We ran r2SCAN on a Zn atom (bonded to 5 O at 1.88 to 2.24 Å) in InGaZnO4 (amorphous, quench rate = 270 K/ps) (defect-free, melt-quenched sample 1) (remark: such values missed their lab check; a learned potential made the glass) and found that its QCC C_Q for Zn-67 is -23.3 MHz and its EFG asymmetry parameter η is 0.55.